[PBE0-D3(BJ)//ωB97X-D3(BJ)] the gas-phase dissociative electron attachment e⁻ + Te(CF3)Cl → Te(CF3) + Cl⁻ (remark: not checked against measurements): thermodynamic threshold energy at 0 K = -0.93 eV
[r2SCAN] Si (Fd-3m), ordered alloy with Se substituting for 1 of 16 Si atoms, neutral Si15Se supercell, space group F-43m, uniaxial tension along [111], all other stress components relaxed (remark: the structure may change to another form before the highest stress): strain energy at 15% tensile strain = 156.5 meV/atom, strain energy at 17.5% tensile strain = 205.8 meV/atom, strain energy at 18.8% tensile strain = 230.7 meV/atom, strain energy at 20% tensile strain = 254.8 meV/atom
[HSE06] zinc oxide (ZnO), complex of the Zn vacancy and H at an interstitial site, charge +1, spin 1, about Cs symmetry, nucleus: Zn with 4 O at 1.94 to 2.02 Å, 2.02 Å from the atom with the most spin, mean of 2 alike (remark: the isotropic part lacks core polarization): isotropic part of the zinc-67 hyperfine coupling = -9.65 MHz, b(⁶⁷Zn) (hyperfine convention A∥ = a + 2b) = 1.18 MHz
[r2SCAN+rVV10 with PBEsol's Born charges and ε∞] anatase (TiO2)_8 containing 1 substitutional Si at Ti positions, (101) film at +2% biaxial strain, space group Cm, the ideal anatase cell's axes, single domain at 0 K and fixed strain (remark: this method missed its lab check; r2SCAN+rVV10 missed a lab check of how strain shifts anatase's soft mode): change in out-of-plane polarization from 0 to 1 MV/cm, for the softer sign of the field = 3.04 μC/cm², out-of-plane Wst at 1 MV/cm (softer field polarity) = 1.51 J/cm³
[r2SCAN on HSE06 geometries] alpha-quartz SiO2, Al-on-Si substitution, charge 0, spin 1/2, about C1 symmetry, nucleus: O with 1 Si at 1.67 Å and 1 Al at 1.83 Å, with the most spin (remark: HSE06, which gave the structure, may spread the hole too far): quadrupolar coupling constant χ of oxygen-17 = -8.22 MHz, net unpaired spin inside the atomic Voronoi polyhedron = 0.553 electrons
[r2SCAN-D4//ωB97X-D3(BJ)] gas-phase dissociation YCl2(OMe) → YCl(OMe) + Cl (remark: not checked against measurements): 0 K bond dissociation energy = 5.30 eV
[rev-vdW-DF2] dissociation of adsorbed IrO into adsorbed Ir and O on Ir(111) (remark: this method puts whole depositions too far uphill): energy change of the surface reaction, each species adsorbed on its own = 1.00 eV
[r2SCAN + SOC + Boltzmann transport with a constant mean free path] Sc5Rh2In4 (Pbam), r2SCAN structure, axes c < a < b (remark: not checked against measurements): orbital contribution to the transverse MR ratio (3-axis avg., B·λ = 100 T·nm) = 4.5 %, orbital contribution to the transverse MR ratio (3-axis avg., B·λ = 1000 T·nm) = 87 %, relative resistivity change from orbital motion in a longitudinal magnetic field, averaged over three axes at Bℓ = 100 T nm = 1.0 %, relative resistivity change from orbital motion in a longitudinal magnetic field, averaged over three axes at Bℓ = 1000 T nm = 12 %
[ωB97M-V//ωB97X-D3(BJ)] gas-phase dissociation Ni(CO)3(NMe3)⁻ (in loosely held pieces) → Ni(CO)3⁻ + NMe3 (remark: not checked against measurements): energy change on dissociation at 0 K = 0.18 eV
[RPBE] interstitial C at the coincidence interface of Pnma NiSi(010) with Ta-terminated WC-type TaN(0001), area per solute 1.42 nm², supercell with 5:19 surface cells, rotation angle 7.4°, in-plane strains in TaN of 3.5% and -3% (remark: not checked against measurements; an idealized interface, with no sites tried inside the TaN): E_seg at the most stable site, relative to a bulk NiSi interstitial site (negative = bound) = -2.28 eV
[PBEsol] nickel silicide (NiSi2) (Fm-3m), B randomly substituted for Si, 12.1 defects per 100 lattice sites, i.e. 18% of the Si sublattice: density = 4.99 g/cc, relative volume difference from the pristine crystal with the same number of sites (uncertain by 0.5 percentage points or more) = -7.7 %
[ωB97M-V//ωB97X-D3(BJ)] gas-phase ion-pair formation e⁻ + Ir(acac)(C4H6) → Ir(acac)⁻ + 1,3-C4H6⁺ + e⁻, acac: acetylacetonato, ligand: butadiene (remark: not checked against measurements; a ground state's spin is unsure): thermodynamic threshold energy at 0 K = 12.13 eV
[RPBE ΔSCF on r2SCAN+rVV10 geometries] Ru(0001)-(2×2) with 0.25 ML of O in hcp sites, N atom (in C3H9AlN; bonded to 3 C and Al) of reacted AlH3(NMe3) (split into C3H11AlN (on O and Ru) and H (on Ru)), coverage 0.99 × 10¹⁴ cm⁻² (remark: not checked against measurements; other products may be lower; the hole is probably overscreened in this small cell): core-level N 1s binding-energy shift (relative to N bonded to 3 C and Al in gaseous AlH3(NMe3), after adding the adsorbate-free surface's work function) = 0.28 eV
[r2SCAN] amorphous Ga-Zn mixed oxide with a molar Ga-to-Zn ratio of 1:1, Ga atom (neighbours O at 1.83, 1.91, 1.92 and 1.95 Å; nearest metal Zn at 2.78 Å; 1.81 Å from the defect) at an O vacancy (charge +1; the missing O was bonded to 2 Ga and 2 Zn; nearest metals Ga at 1.8 Å, Ga at 1.8 Å, Zn at 2.3 Å, Zn at 2.4 Å and Zn at 3.5 Å) (remark: not checked against measurements; a learned potential made the glass; this method's Ga and In couplings were 30 to 70% too small in two measured radicals; the isotropic part lacks core polarization; this form is never the stable one in HSE06): Ga-69 isotropic HFCC = 189 MHz, principal ⁶⁹Ga hyperfine coupling constant of smallest magnitude = 177 MHz, intermediate-magnitude ⁶⁹Ga A-tensor principal component = 180 MHz, principal ⁶⁹Ga hyperfine coupling constant of largest magnitude = 210 MHz
[r2SCAN] AlN (P63mc), ordered alloy with Sc on 1 of 6 Al sites, wurtzite structure, neutral Al5ScN6 cell of symmetry P31m, in shear on (10-10) along [-12-10], other stresses relaxed: strain energy at 1.4% shear strain = 0.7 meV/atom, strain energy at 3.5% shear strain = 4.4 meV/atom, strain energy at 7% shear strain = 17.2 meV/atom, strain energy at 10.5% shear strain = 37.7 meV/atom, strain energy at 14% shear strain = 64.6 meV/atom, strain energy at 17.5% shear strain = 96.3 meV/atom
[r2SCAN+rVV10] M-phase (P21/c) Hf0.5Zr0.5O2 (010) film with 12 layers of metal ions and vacuum on both sides, bare, with alternating planes of hafnium and zirconium (remark: not checked against measurements): effective co-ordination number of cation layer 7, counting inwards from the face whose vacuum level is higher = 6.7, effective co-ordination number of cation layer 8, counting inwards from the face whose vacuum level is higher = 6.7, effective co-ordination number of cation layer 9, counting inwards from the face whose vacuum level is higher = 6.8, effective co-ordination number of cation layer 10, counting inwards from the face whose vacuum level is higher = 6.6, effective co-ordination number of cation layer 11, counting inwards from the face whose vacuum level is higher = 6.5, effective co-ordination number of cation layer 12, counting inwards from the face whose vacuum level is higher = 5.3
[r2SCAN+rVV10] initially clean monoclinic HfO2(-111) with 5.3 O per nm² each replaced by 2 Cl, surface area of 1.31 nm² per cell (remark: a rebuilt layer, which a real surface needn't reach): mean Bader charge before the modification, lifted surface Hf bonded to 6 Cl of the added atoms = 2.69 e, ⟨q_Bader⟩ after modification, lifted surface Hf bonded to 6 added Cl = 2.45 e
[HSE06 ΔSCF on r2SCAN geometries] low-density amorphous InGaZnO4 (4.75 g/cm³), O atom (neighbours Ga at 1.89 Å (which has 4 O), Ga at 1.91 Å (4 O), Zn at 1.95 Å (4 O); 2.12 Å from the defect) at an O vacancy (charge +2; the missing O was bonded to 2 In and 1 Ga; nearest metals Ga at 2.0 Å, In at 2.4 Å, Zn at 2.8 Å, Ga at 2.8 Å and In at 2.8 Å) (remark: not checked against measurements; a learned potential made the glass; includes a lasting rearrangement of the glass; without the cell's charged background, about 0.2 eV higher per unit of positive charge): oxygen 1s core-level binding energy minus its mean value in the film without defects = 0.55 eV
[ωB97M-V//ωB97X-D3(BJ)] gas-phase bond cleavage in GeF3Cl⁻ yielding GeF2Cl + F⁻ (remark: not checked against measurements): energy change on dissociation at 0 K = 3.56 eV
[r2SCAN] N_O in amorphous In-Ga-Zn-O (In:Ga:Zn = 2:1:1), oxygen position formerly bound to two gallium atoms at 1.86 and 1.88 Å, zinc at 2.10 Å and indium at 2.14 Å (remark: a learned potential made the glass; not checked against measurements, and a related check on crystals missed; the RPA puts such levels lower in energy; one site in one model): charge-state transition level (1+/1−) under the CBM = 0.77 eV
[LAK on r2SCAN geometries] amorphous In-Ga-Zn oxide (In:Ga:Zn = 4:2:3), O atom (bonded to 1 In, 1 Ga and 2 Zn; 2.99 Å from the defect) at an O vacancy (charge 0; the missing O was bonded to 2 In and 1 Ga; nearest metals Ga at 1.4 Å, In at 1.8 Å, In at 2.3 Å, Zn at 2.7 Å and Zn at 3.4 Å) (remark: such values missed their lab check; a learned potential made the glass; the sign means little, as η is near 1): ¹⁷O quadrupole coupling constant (C_Q) = -3.86 MHz
[r2SCAN] Mg (P6_3/mmc), glide on (0001) with slip vector 1/3[1-100]: slip vector magnitude = 1.836 Å
[ωB97X-D3(BJ)] gas-phase proton-transfer reaction HfI4 + CH3OH → Hf(CH3O)I3 + HI: Hf-O bond length in the first product (bond formed by the reaction) = 1.87 Å, Mayer bond index for the Hf-O bond formed in the first product = 1.21, Hirshfeld charge of Hf in the first product = 0.52 e, H–I internuclear separation for the new bond in the second-listed product = 1.61 Å, MBO of the newly formed H–I bond in product 2 = 0.99
[HSE06] cubic BAs (F-43m), Cr on B's site (remark: this method missed its lab check): maximum stable charge state, q_max = 1 e, lowest thermodynamically stable charge state = -1 e
[transition-state theory on optB88-vdW//r2SCAN+rVV10 (no better than guessing on published processes)] bare Cu(111) against ZrO2(-111) (monoclinic, hydroxylated, 4.5 bridging OH per nm²), initial uptake of HfI4 with no inhibitor, precursor pressure of 10 Pa (remark: r2SCAN+rVV10 missed its lab check on sticking probabilities; first steps on ideal surfaces, not a film's selectivity; this approach missed its lab check on selectivity; uptake on Cu(111) may be too high; uptake on ZrO2 may be too high): log10 of the ratio of the uptake rate on Cu(111) to that on ZrO2 at 150 °C = 0.0, log10 of the ratio of the uptake rate on Cu(111) to that on ZrO2 at 250 °C = 0.0, log10 of the ratio of the uptake rate on Cu(111) to that on ZrO2 at 350 °C = -0.8
[B2GP-PLYP-D3(BJ)//ωB97X-D3(BJ)] gas-phase dissociative electron attachment e⁻ + SbCl2(NMe2) → SbCl2⁻ + NMe2 (remark: not checked against measurements; a ground state's spin is unsure): thermodynamic threshold energy at 0 K = 0.62 eV
[rev-vdW-DF2] the reaction AlH(N(CH3)2)* → Al(N(CH3)2)* + H* on W(110) (remark: this method puts whole depositions too far uphill): energy change of the surface reaction, each species adsorbed on its own = -0.18 eV
[r2SCAN] S solute at the Σ5(310)[001] STGB in fcc Cu, solute on the roomiest Cu site, 0.81 nm² of boundary per solute atom (remark: this method missed its lab check): solute binding energy relative to a substitutional site in bulk Cu, negative if bound = -0.40 eV
[r2SCAN] Ca/Si co-substituted wurtzite GaN with cation-site fractions of 16.7% Ca and 16.7% Si, (0001) thin film under -2% biaxial strain, one quasirandom Ga32Ca8Si8N48 supercell (remark: the same calculation in r2SCAN+rVV10 missed its lab check): ε∞ (E ⊥ c) = 5.22, optical dielectric constant along the c-axis = 5.45
[PBEsol] layered hexagonal (held flat) ZnO with Mg on 66.7% of the cation sites, stress-free, one quasi-random Mg32Zn16O48 cell (remark: not checked against measurements): lattice parameter a = 3.475 Å, c-axis lattice parameter = 4.261 Å
[r2SCAN] fluorite-type CoSi2 (Fm-3m), diffusion of the Ag_{Co}-V_{Co} complex, path: the lowest for long-range travel (remark: not checked against measurements): barrier height for migration = 2.43 eV, migration volume (positive if pressure raises the barrier) = 4.9 Å3, strain derivative of the migration barrier for biaxial strain in the (001) plane (tensile positive), minimum over orientations = -89 meV/%, strain derivative of the migration barrier for biaxial strain in the (001) plane (tensile positive), maximum over orientations = 15 meV/%, lowest (signed) strain coefficient of the migration energy among orientations, under uniaxial tension along [100] = -54 meV/%, largest (most positive) strain coefficient of the migration energy among orientations, under uniaxial tension along [100] = 11 meV/%
[PBE0-D3(BJ)//ωB97X-D3(BJ)] reaction GeCl2(OH)(g) + e⁻ → GeCl2(g) + OH⁻(g) (remark: not checked against measurements): thermodynamic threshold energy at 0 K = 0.61 eV